{"compound": "C₁₆H₁₀ZnN₄O₂", "space_group": "P1̄", "system": "+2.4% uniaxial strain parallel to [100]", "method": "r2SCAN+D3(BJ)", "atomic volume [A^3/atom]": 9.8}